Computed values

| compound | method | remark | result |
|---|---|---|---|
| Fe–Mo–B metallic glass (70 at.% Fe, 5 at.% Mo and 25 at.% B) | r²SCAN | a learned potential made the glass | volumetric mass density 7.422 g/cm³; ⟨CN⟩ 12.0; average bond length 2.459 Å; energy of formation from the elements 0.0153 eV atom⁻¹ |
| a-TiHfAlOx (Ti:Hf:Al = 69:25:6) | r2SCAN+rVV10 | a learned potential made the glass | volumetric mass density 5.331 g/cm³; E 123 GPa; mean cationic coordination number ⟨CN⟩ 5.76; average bond length 1.979 Å; energy of formation from the elements -3.39 eV atom⁻¹ |
| amorphous zinc gallium indium oxide (Zn0.55Ga0.38In0.07O1.225) | r2SCAN+rVV10 | a learned potential made the glass | volumetric mass density 5.515 g/cm³; E 100 GPa; mean cationic coordination number ⟨CN⟩ 4.37; average bond length 1.957 Å; energy of formation from the elements -1.77 eV atom⁻¹ |
| amorphous germanium hafnium oxide (Hf/(Ge+Hf) = 0.47) | r2SCAN+rVV10 | a learned potential made the glass | volumetric mass density 6.387 g/cm³; E 88.7 GPa; mean cationic coordination number ⟨CN⟩ 5.14; average bond length 1.955 Å; energy of formation from the elements -2.64 eV atom⁻¹ |
| a-Si-Ta-O-N (cation ratio Si:Ta = 72:28, N/(N+O) = 0.4) | a learned potential | - | volumetric mass density 4.274 g/cm³; number density (ρ_N) 73.10 atoms/nm³; mean cationic coordination number 4.296 |
| a-AlYHfOx (Al:Y:Hf = 82:13:5) | r2SCAN+rVV10 | a learned potential made the glass | volumetric mass density 3.935 g/cm³; E 156 GPa; mean cationic coordination number ⟨CN⟩ 4.98; average bond length 1.920 Å; energy of formation from the elements -3.35 eV atom⁻¹ |
| a-GaSnOx (Ga:Sn = 54:46) | r2SCAN+rVV10 | a learned potential made the glass | volumetric mass density 6.001 g/cm³; E 126 GPa; mean cationic coordination number ⟨CN⟩ 5.25; average bond length 1.986 Å; energy of formation from the elements -1.86 eV atom⁻¹ |
| a-Si–As–Sb–Se (9 at.% Si, 44 at.% As, 17 at.% Sb and 30 at.% Se) | r2SCAN+rVV10 | a learned potential made the glass | volumetric mass density 4.741 g/cm³; E 25.0 GPa; ⟨CN⟩ 2.82; average bond length 2.511 Å; energy of formation from the elements -0.0523 eV atom⁻¹ |
| a-ZnSiOx (Zn:Si = 73:27) | r2SCAN+rVV10 | a learned potential made the glass | volumetric mass density 4.425 g/cm³; E 78.6 GPa; mean cationic coordination number ⟨CN⟩ 4.14; average bond length 1.896 Å; energy of formation from the elements -2.06 eV atom⁻¹ |
| amorphous Ge21S62Te17 | r2SCAN+rVV10 | a learned potential made the glass | volumetric mass density 3.195 g/cm³; E 13.8 GPa; ⟨CN⟩ 2.42; average bond length 2.284 Å; energy of formation from the elements -0.147 eV atom⁻¹ |
| CoB metallic glass (atomic ratio Co:B = 75:25) | r²SCAN | a learned potential made the glass | volumetric mass density 8.223 g/cm³; ⟨CN⟩ 12.1; average bond length 2.374 Å; energy of formation from the elements 0.0204 eV atom⁻¹ |
| amorphous hafnium silicon zirconium oxide (Si/(Hf+Si+Zr) = 0.27, Zr/(Hf+Si+Zr) = 0.19) | r2SCAN+rVV10 | a learned potential made the glass | volumetric mass density 6.593 g/cm³; E 104 GPa; mean cationic coordination number ⟨CN⟩ 5.63; average bond length 2.016 Å; energy of formation from the elements -3.46 eV atom⁻¹ |